DFT results

We ran DFT-LDA on Ni on the Rh site (site 2 of 2) in Rh3In (I4/mmm) (with 16.7% nickel) (remark: doubtful: the smearing may have much effect on the result) and found that its total spin magnetic moment of the cell is 0.000 μ_B and its maximum spin magnetic moment on a single atom is 0.000 μ_B.